Crystal, Symmetry, System, Method, Remark, Result, measured
Cs3CuF6 (cesium copper fluoride), P-1, -, r²SCAN+D3(BJ)-ATM, -, magnetic moment per atom 0.20 μB/atom, -
WO3 (tungsten oxide), Im-3, -, optB88-vdW, doubtful: it includes the strain energy of another functional's geometry, E_form -2.32 eV atom⁻¹, "WO3 (P21/c): formation enthalpy = -200 kcal/mol, or -2.17 eV/atom"
Cu2Ba2STeSe, Cm, -, DFT (r2SCAN), doubtful, electron effective mass m* 0.55 m_0, -
InGa2TeSe2, P3m1, "+3.6% biaxial strain in the (0001) plane, other dimensions held", r²SCAN+D3(BJ), -, lowest zone-center optical phonon frequency (negative if imaginary) 12.57 1/cm, -
Na3Li5S4 (sodium lithium sulfide), Pm, -, hybrid DFT (HSE06), doubtful: the cell and its end members may not have kept one structure, ΔH_mix relative to Li2S (Pnma) and Na2S (Pnma) 28.05 meV atom⁻¹, -
BaMgN4 (barium magnesium nitride), C2, -, DFT-PBEsol, -, mean atomic volume 15.0 Å³/atom, -
intermetallic Rh7Sn, Fm-3m, -, HSE12s, -, computed VBM–CBM gap 0.00 eV, -
W4Si3Ge, C2/m, -, PET-MAD-S 1.6 (machine-learned potential), -, mean atomic volume 14.9 Å³/atom, -
A15 Cr3Pt, Pm-3n, at 6 GPa, DFT (LDA), -, D(E) averaged from about 0.2 eV below to about 0.2 eV above EF 1.387 states/eV per atom, -
As2OSe2, C2/m, -, r²SCAN+D3(BJ), -, computed VBM–CBM gap 1.30 eV, -
AgAuTe2 (silver gold telluride), P3m1, -, DFT-PBEsol, without LO-TO splitting, maximum zone-center phonon frequency (no LO-TO splitting) 154 1/cm, -
AlGa5P4As2, P3m1, +2% strain applied along the [11-20] axis, DFT (LDA), -, computed VBM–CBM gap 0.36 eV, -
intermetallic TaRu2RhAl2, P4mm, -, PET-OMat-S (machine-learned potential), -, mean atomic volume 14.5 Å³/atom, -
TiAlSiN, P63mc, -, MS2, -, D(E) averaged from about 0.2 eV below to about 0.2 eV above EF 0.564 states/eV per atom, -
CaSrNBr, R-3m, -, SCAN+rVV10, doubtful, reciprocal of the direction-averaged inverse hole effective mass 2.558 m_0, -
HgZnS2 (mercury zinc sulfide), P3m1, -, DFT (r2SCAN), without LO-TO splitting, maximum zone-center phonon frequency (no LO-TO splitting) 335 1/cm, -